Calculated properties

monoclinic HfO₂, La–C defect pair (La_Hf–C_O), O site type: 3 × Hf at mean 2.08 Å, spin polarization 0 μB at q = +3 and 1 μB at q = +2
functional: DD-r2SCAN
remark: it has rearranged away from the named sites; such values missed their lab check
emission FWHM at 0 K for electron capture in charge state +3: 0.55 eV

InAlP2 (P-4m2) with C on 12.5% of the Al sites (1.4×10²¹ cm⁻³), ordered alloy, periodic array of neutral dopants, at the undoped r2SCAN lattice, site symmetry m, no spin-orbit coupling
functional: DFT (r2SCAN)
remark: not checked against measurements; another form is close in energy, and other methods may prefer it
theoretical E_g between filled and empty bands (doped supercell, sampled k-points): 0.714 eV

(0001) face of 4H-SiC with each surface silicon capped by a single OH group, band of the O-H stretch of weakly hydrogen-bonded OH bonded to Si (6 modes per cell) at the reacting site after the step O-H* + MoO2Cl2 → O-MoO2Cl* + HCl, 1.0 nm² supercell
functional: rev-vdW-DF2
remark: not checked against measurements; an idealized termination; the product may have lower forms
IR intensity per cell with the field normal to the surface: 90 km/mol

C (Fd-3m), S on C's site next to a vacancy of C, in its lowest form at each charge
functional: DFT (r2SCAN)
algebraically smallest eigenvalue of P_ij, the elastic dipole tensor, in the 0 charge state (positive if the crystal expands): -28.1 eV
middle principal value of the elastic dipole tensor P_ij at q = 0 (positive = expands the crystal): 19.9 eV
elastic dipole tensor, max. principal value (q = 0, > 0 for expansion): 19.9 eV

a-In-Ga-O (cation ratio In:Ga = 2:1), O atom (bonded to 2 In and 2 Ga; 3.57 Å from the defect) at an O vacancy (charge +2; the missing O was bonded to 2 In and 1 Ga; nearest metals Ga at 2.0 Å, In at 2.2 Å, In at 2.6 Å, In at 3.0 Å and Ga at 3.4 Å)
functional: DFT (r2SCAN)
remark: such values missed their lab check; a learned potential made the glass
¹⁷O QCC (C_Q): 2.95 MHz
asymmetry parameter of the nuclear quadrupole interaction: 0.03

silanol-terminated SiO₂(101) in the α-cristobalite structure, α_OH = 4.9 OH/nm² (single silanols only), reaction O-VO(OiPr)2* + H → O-VO(OiPr)* + iPrOH (ligand's removal by a hydrogen atom; following O-H* + VO(OiPr)3 → O-VO(OiPr)2* + iPrOH; the grafted V is bonded to one O of the surface), surface cell area 1.63 nm²
functional: rev-vdW-DF2//r2SCAN+rVV10
remark: not checked against measurements
adsorption energy of the reactant before it reacts (negative values mean binding): -0.06 eV
reaction energy from separated reactants to separated products: -0.76 eV
ΔE_rxn from the separated reactants to the adsorbed products, prior to desorption: -1.80 eV
E_des (product): 1.04 eV

RhSi (Pnma), Cr on Rh's site
functional: DFT (r2SCAN)
remark: not checked against measurements
heat of solution of chromium (references: bulk Cr and bulk Rh): 1.55 eV

N_Si near the interface of SiO₂ with the polar (0001) and (000-1) faces of 4H-SiC, SiO₂ on carbon-face (0001̄) 4H-SiC, site in the SiC 0.6 Å away from interface 2, with 4 nearest-neighbour C
functional: HISS
remark: one site in one model; shallow levels aren't counted; includes a wider rearrangement of the stack
equilibrium defect charge at E_F − E_V = 0, referenced to the 4H-SiC valence band: 1 e
q at E_F = E_CBM (4H-SiC): -1 e

CH₃OH on (CH₃)₃CN-precovered Mo(321) (3.0 (CH₃)₃CN/nm²), 1.67 nm² surface supercell
functional: optB88-vdW//rev-vdW-DF2
remark: the same calculation in rev-vdW-DF2 missed its lab check on clean surfaces; the layer has a lower arrangement that the search missed; the search may have missed a lower arrangement of the layer
adsorption energy ΔE_ads (exothermic negative): -0.95 eV

solid B3N3Cl6 (SMILES ClB1N(Cl)B(Cl)N(Cl)B(Cl)N1Cl), molecular crystal, space group R3, 1 formula unit per primitive cell
functional: rev-vdW-DF2
remark: this method missed its lab check on differences between like compounds; melting and decomposition are ignored; this functional's sublimation energies depend on the pseudopotentials
log10 vapour pressure (Pa) at 25 °C: -2.4
log10 vapour pressure (Pa) at 75 °C: 0.1
log10 vapour pressure (Pa) at 125 °C: 2.0
log10 vapour pressure (Pa) at 175 °C: 3.5
temperature at which the vapour pressure of the solid reaches 1 Torr: 400 K

process e⁻ + Nb(CF₃)Cl₄ → NbCl₄ + CF₃⁻ (dissociative attachment, gas phase)
functional: PBE0-D3(BJ)//ωB97X-D3(BJ)
remark: not checked against measurements
0 K thermochemical threshold energy: -0.16 eV

hydroxylated hexagonal La₂O₃(0001) surface at a coverage of 10.0 OH nm⁻², C atom (in C2H5Al; bonded to 2 H, C and Al) of the adsorbed product of the step O-H* + O-AlEt2* → (O)2AlEt* + C2H6 (earlier: AlEt3 monomer binds at O-H and loses Et as C2H6), adsorbed at a surface density of 0.83 × 10¹⁴ per cm²
functional: PBEsol ΔSCF on r2SCAN+rVV10 geometries
remark: its lab check passed, but had no case like this; one of several forms of this termination; the surface is metastable, as it has a lower form; the product may have lower forms; a little less sure, as it converged slowly
BE(C 1s) relative to E_vac of the surface prior to adsorption (single-line experimental calibration): 287.38 eV